First-principles data

HSEsol gives a (010) slab of MnNi₅ intermetallic [Cmmm] (10.5-Å-thick slab) a calculated band gap of 0.00 eV.
HSE06 gives a Si dopant on a Ge site (Si_Ge) in scandium iridium germanide (Sc₄Ir₇Ge₆) [Im-3m] (1-in-12 replacement) a density of states within about 0.4 eV of the Fermi level of 0.303 states/eV per atom.
optB88-vdW predicts that a neutral O interstitial in Ga5AlN6 [Pm] (24-atom cell, from the pure elements) (remark: doubtful: it includes the strain energy of another functional's geometry) has a formation energy of 1.49 eV.
r2SCAN+D3(BJ) predicts that a B dopant on a Ge site (B_Ge) in wurtzstannite CZGeS (1-in-4 replacement) has a substitution energy of 0.25 eV.